Formula	Space group	Functional	V/N [Å3/atom]
KNaPaF<sub>6</sub>	P-3	r2SCAN	14.7